Calculated properties

cubic Y2O3 (Ia-3), N on O's site next to a vacancy of Y, charge -3, spin 1/2, on the Y site with 6 O at a mean 2.28 Å, about C1 symmetry, nucleus: Y with 1 N at 2.23 Å and 5 O at 2.23 to 2.43 Å, 2.23 Å from the atom with the most spin by HSE (remark: the isotropic part lacks core polarization) -> isotropic ⁸⁹Y hyperfine coupling a 9.96 MHz, axial ⁸⁹Y hyperfine coupling b (A∥ = a + 2b) -0.64 MHz
gas-phase protolysis Pt(CH3)2CpI + HI → Pt(CH3)CpI2 + CH4 by ωB97X-D3(BJ) -> Pt-I distance (new bond in the first product) 2.58 Å, Pt-I Mayer bond order (new bond in the first product) 0.84, Hirshfeld charge on the Pt in the first product 0.41 e, H-C distance (new bond in the second product) 1.10 Å, H-C Mayer bond order (new bond in the second product) 1.00
Al substituting for Ru at the Σ5 (310)[001] symmetric tilt grain boundary in RuAl with the CsCl structure, one antisite atom per 0.84 nm², at an Ru site 2.5 Å from the boundary plane by r²SCAN (remark: not checked against measurements) -> segregation energy from a substitutional site in bulk RuAl (negative if bound) 0.57 eV
the reaction AlH2F* → AlH2* + F* on Al-terminated NiAl(100) by RPBE//rev-vdW-DF2 -> activation barrier from the adsorbed reactant 0.55 eV, energy of the transition state relative to the gas-phase reactant -1.63 eV